Calculated properties

* gaseous HfOI, name: iodooxohafnium: r²SCAN-D4//ωB97X-D3(BJ) (remark: not checked against measurements; probably a little low, as the bonds to iodine come out too short) electron affinity (vertical) 1.61 eV, anion vertical detachment energy 1.78 eV
* gaseous [AlBr3]2, name: aluminium tribromide dimer: PBE0-D3(BJ)//ωB97X-D3(BJ) (remark: not checked against measurements) electron affinity (vertical) 0.33 eV, AEA (anion rearranges) 2.00 eV, VDE of the anion after isomerisation 4.61 eV
* gaseous SiF2, name: silicon difluoride: r²SCAN-D4//ωB97X-D3(BJ) (remark: not checked against measurements) electron affinity (vertical) 0.37 eV, anion vertical detachment energy 0.65 eV
* gaseous ZnClI, name: chloroiodozinc: PBE0-D3(BJ)//ωB97X-D3(BJ) (remark: not checked against measurements; probably a little low, as the bonds to iodine come out too short) electron affinity (vertical) 0.41 eV, anion vertical detachment energy 2.35 eV
* gaseous GeClI3, name: chlorotriiodogermane: PBE0-D3(BJ)//ωB97X-D3(BJ) (remark: not checked against measurements; probably a little low, as the bonds to iodine come out too short) electron affinity (vertical) 1.70 eV, anion vertical detachment energy 3.11 eV
* gaseous AuI, name: gold monoiodide: ωB97M-V//ωB97X-D3(BJ) (remark: not checked against measurements; probably a little low, as the bonds to iodine come out too short) electron affinity (vertical) 1.85 eV, anion vertical detachment energy 2.09 eV
* gaseous SnBr3I, name: tribromoiodotin: r²SCAN-D4//ωB97X-D3(BJ) (remark: not checked against measurements; probably a little low, as the bonds to iodine come out too short) electron affinity (vertical) 1.76 eV, anion vertical detachment energy 3.39 eV
* gaseous NiCp, name: (cyclopentadienyl)nickel: CCSD(T)//ωB97X-D3(BJ) (remark: not checked against measurements) electron affinity (vertical) 0.72 eV